Computed values

monoclinic CdHg<sub>6</sub>Te<sub>7</sub> (Cm)
functional: r2SCAN
a: 15.42 Å
length of lattice vector b: 4.655 Å
c lattice constant: 13.91 Å